Simulation summary

Calculations on monoclinic Sr₂AuCu (P2₁/m, No. 11) with r2SCAN yield a N(E) within ~0.2 eV of EF of 0.535 states/eV per atom. Calculations on tetragonal ScTi₄Ir₅ (P4/mmm, No. 123) with HSE06 yield a N(E) within ~0.2 eV of EF of 0.503 states/eV per atom. Calculations on monoclinic V₂IrTe₆ (110) (C2/m, No. 12) (7.7-Å-thick slab) with HSEsol yield a N(E) within ~0.2 eV of EF of 0.202 states/eV per atom, a spin polarisation of the electronic states near the Fermi level of 30.94 % and a maximum site-projected spin moment of 2.278 μB. Calculations on tetragonal Hf₂Zr₂NbN₅ (I4mm, No. 107) with vdW-DF3-opt1 yield a N(E) within ~0.2 eV of EF of 0.304 states/eV per atom. Calculations on tetragonal BaRhIrSn₂ (100) (P4/nmm, No. 129) (9.2-Å-thick slab) with vdW-DF-cx yield a N(E) within ~0.2 eV of EF of 0.626 states/eV per atom. With PBEsol, we obtain for tetragonal BaScSi (100) (P4/nmm, No. 129) (7.2-Å-thick slab) a N(E) within ~0.2 eV of EF of 1.315 states/eV per atom. With HISS, we obtain for tetragonal Ti₂Pd₂Ag (100) (P4/mbm, No. 127) (14.8-Å-thick slab) a N(E) within ~0.2 eV of EF of 0.563 states/eV per atom. Calculations on hexagonal La₂Ni₂AsP (112̄0) (P6̄m2, No. 187) (8.1-Å-thick slab) with r2SCAN yield a N(E) within ~0.2 eV of EF of 0.268 states/eV per atom. With HSE06, we obtain for hexagonal ScAgSn (P6₃mc, No. 186) a N(E) within ~0.2 eV of EF of 0.141 states/eV per atom. With r2SCAN, we obtain for a film, in (101̄0) orientation, of Fe₃Sn (thickness ≈ 9 Å, Pb substituted for the outermost Sn) a N(E) within ~0.2 eV of EF of 0.578 states/eV per atom, a spin polarisation of the electronic states near the Fermi level of -29.45 % and a maximum site-projected spin moment of 2.774 μB. Calculations on hexagonal ThPtAl (101̄0) (P6̄2m, No. 189) (12.5-Å-thick slab) with TASK yield a N(E) within ~0.2 eV of EF of 0.537 states/eV per atom. Calculations on monoclinic Hf₅Zr₂N₂ (010) (C2/m, No. 12) (8.8-Å-thick slab) with r²SCAN+SOC yield a N(E) within ~0.2 eV of EF of 0.752 states/eV per atom. Calculations on hexagonal Mg₃Ru₂PtSn₃ (101̄0) (P6̄2m, No. 189) (6.5-Å-thick slab) with r²SCAN+SOC (remark: doubtful) yield a N(E) within ~0.2 eV of EF of 0.610 states/eV per atom. Calculations on a film, in (101) orientation, of LaRu₂Sb₂ (≈8-Å-thick layer with the outermost Sb substituted by P, indices in the ordered crystal's lattice basis) with HSE06 yield a N(E) within ~0.2 eV of EF of 0.640 states/eV per atom. Calculations on tetragonal LaScTiIr₂ (100) (I4̄m2, No. 119) (8.5-Å-thick slab) with optB86b-vdW yield a N(E) within ~0.2 eV of EF of 1.004 states/eV per atom. Calculations on rhombohedral TaW₆ (101̄0) (R3̄, No. 148) (6.8-Å-thick slab) with r2SCAN yield a N(E) within ~0.2 eV of EF of 0.812 states/eV per atom.